First-principles data

When MoO(OH)Cl2 on Mo(321) is calculated with rev-vdW-DF2, the shortest bond from adsorbate Mo to surface Mo is 2.65 Å, the shortest bond from adsorbate Cl to surface Mo is 2.53 Å, the shortest bond from adsorbate O to surface Mo is 1.96 Å, the longest Mo-Cl bond length within the adsorbate is 2.67 Å, the longest Mo-O bond length within the adsorbate is 2.06 Å and the O-H bond length within the adsorbate is 0.98 Å. We ran rev-vdW-DF2 on the Mo(PF3) adsorbate on the mixed molybdenum/nitrogen termination of beta-Mo2N(001) and found that its shortest bond from adsorbate Mo to surface Mo is 2.33 Å, its shortest bond from adsorbate P to surface Mo is 3.05 Å, its Mo-P bond length within the adsorbate is 2.36 Å and its F-P bond length within the adsorbate is 1.60 Å.